With RPBE ΔSCF on r2SCAN+rVV10 geometries, we obtain for a surface Ni atom (bonded to 4 Si, and to Xe of the adsorbate; 0.1 Å above the adsorbate-free surface's top heavy atom) beside reacted XeF2 (split into Xe (on Ni) and 2 × F (on Si)) on clean (010)-oriented NiSi surface (Pnma convention, b shorter than a and c) (adsorbed at a surface density of 0.89 × 10¹⁴ per cm²) (remark: its lab check passed, but had no case like this; the thin slab distorts; the surface is metastable, as it has a lower form; other products may be lower) a core-level Ni 2p3/2 binding-energy shift (relative to the substrate's own line) of -0.85 eV.